DFT results

r²SCAN molecular dynamics gives the oxygen recoil atom in MgO (Fm3̄m) ([-0.24 -0.73 1] knock-on in a 184-atom cell at 0 K, 6-fold coordinated by Mg, launched 37° from the vector to a bonded neighbour, initial line of flight passing 0.7 Å from the O atom 2.9 Å ahead) (remark: this method missed its lab check in oxides; an atom ends near the limit at which its site counts as vacant) a minimum recoil energy to create a vacancy–interstitial pair of either the recoiling atom or another atom of 23.7 eV.